HSE06-D3(BJ)//r²SCAN+rVV10 predicts that the etch reaction HfF4(s) + 3 C2H6(g) → HfF(C2H5)3(g) + 3 HF(g) of bulk solid phase of HfF4 in C2/c (remark: only r2SCAN+rVV10 has a lab check's verdict) has an overall reaction energy per removed atom of 9.52 eV.